First-principles data

According to RPBE + defect scattering theory, a zirconium vacancy neighboring an oxygen interstitial in zirconium monosilicide [Cmcm, no. 63] (remark: not checked against measurements) has a residual resistivity in the dilute limit (averaged over directions) of 71.2 μΩ cm per at.%.
According to RPBE + defect scattering theory, O at a vacancy of Os near Os on Al's site in Os2Al3 [I4/mmm, no. 139] (replacing one 2a Al atom) (remark: not checked against measurements; spin-orbit coupling would change it; it's magnetic in only some functionals) has a residual resistivity in the dilute limit (averaged over directions) of 97.6 μΩ cm per at.%.
According to PBEsol + defect scattering theory, off-center O on Si's site in PtSi [Pnma] (remark: not checked against measurements; the crystal distorts easily, so it may depend on the cell; may depend on the cell's size; only metastable, as the same atoms are lower as a pair) has a residual resistivity in the dilute limit (averaged over directions) of 49.2 μΩ cm per at.%, a residual resistivity in the dilute limit (along a) of 41.5 μΩ cm per at.%, a residual resistivity in the dilute limit (along b) of 44.6 μΩ cm per at.% and a residual resistivity in the dilute limit (along c) of 61.5 μΩ cm per at.%.
At the LAK + defect scattering theory level, a single additional Ni atom in cobalt disilicide [Fm-3m, no. 225] (kick-out configuration on an Co site) (remark: not checked against measurements; less reliable, as a host atom has left its site) shows a residual resistivity in the dilute limit of 7.02 μΩ cm per at.%.
At the r2SCAN + defect scattering theory level, a silicon vacancy neighboring an oxygen interstitial in calcium disilicide [R-3m, no. 166] (V_Si on 6c, nearest neighbor of the site Si at 2.38 Å) (remark: not checked against measurements) shows a residual resistivity in the dilute limit (averaged over directions) of 98.8 μΩ cm per at.%, a residual resistivity in the dilute limit (along a) of 82.4 μΩ cm per at.% and a residual resistivity in the dilute limit (along c) of 132 μΩ cm per at.%.
At the RPBE + defect scattering theory level, H at a vacancy of Cu near Cu on Al's site in CuAl [C2/m, no. 12] (replacing one 4i Al atom whose nearest neighbor is Cu at 2.43 Å, cell with β = 125°) (remark: not checked against measurements) shows a residual resistivity in the dilute limit (averaged over directions) of 7.48 μΩ cm per at.%.
At the LAK + defect scattering theory level, a scandium vacancy neighboring a carbon interstitial in scandium monosilicide [Cmcm, no. 63] (in a hole beside the vacant site) (remark: not checked against measurements; probably only metastable against splitting into two defects) shows a residual resistivity in the dilute limit (averaged over directions) of 67.2 μΩ cm per at.%.